Simulation summary

Crystal, Space group, Case, Method, Result
Cs2HgGeS4, C2, -, r2SCAN + spin-orbit coupling, spin splitting of the valence band 24 meV; conduction-band spin splitting 0.00 meV
Ta6VMn5, Cmmm, -, r2SCAN, net spin moment 0.1 μ_B/atom
La2FeInO6, P2_1/c, -, r2SCAN+U, mean atomic volume 13 A^3/atom
Ba7Au3, P63mc, -, r2SCAN, average Bader charge of Ba 0.79 e; average Bader charge of Au -1.79 e
Rb3Sr(PO4)2, C2/m, -, r2SCAN, average Bader volume per Rb atom 25.2 Å^3; average Bader volume per Sr atom 16.6 Å^3; average Bader volume per P atom 2.8 Å^3; average Bader volume per O atom 17.4 Å^3
Rb3Y3TiSe8, R-3m, -, r2SCAN+rVV10, hole effective mass mh* in the (001) plane 0.47 m_e; hole mass parallel to the c-axis 8.6 m_e
Y12Ni6Sn, Im-3, -, r2SCAN, dNN(Ni–Ni) 2.34 Å; nearest-neighbour Y–Ni distance 2.66 Å; nearest-neighbour Y–Sn distance 3.49 Å
(H3O)Fe(AsF6)2F, Pnma, -, r2SCAN+U+rVV10, effective mass of electrons 0.84 m_e
Y2MgRu5Si2, P4/mbm, Mössbauer signal from 99Ru nuclei, r2SCAN, average isomer shift relative to Ru metal -0.39 mm/s
scheelite-type strontium tungstate, -, -, r2SCAN, oxygen electric field gradient (Vzz) 2.15 ×10²¹ V/m²; electric field gradient asymmetry η at the oxygen nucleus 0.44; magnitude of the O quadrupole coupling constant 1.33 MHz; highest pure quadrupole resonance frequency of oxygen 0.386 MHz
Ca2Ir3GaGe4, P-4m2, -, r2SCAN, nearest-neighbour Ir–Ge distance 2.45 Å; nearest-neighbour Ga–Ge distance 2.57 Å; nearest-neighbour Ca–Ge distance 3.17 Å
La2PtAu3Ge4, P-4m2, -, r2SCAN, R(450 nm) 50 %; R(550 nm) 52 %; R(633 nm) 55 %; R(650 nm) 55 %